DFT results

We ran r2SCAN+rVV10 on one Ar atom on free-standing monolayer 1H-WS2 with two S vacancies, one in each face and as close as they can be (at the penetration transition state) (remark: bonds of the sheet break open; new bonds form within the sheet; an electronic state is unsure; within the noise) and found that its real wavenumber along the path with the sheet held still is 52 cm-1.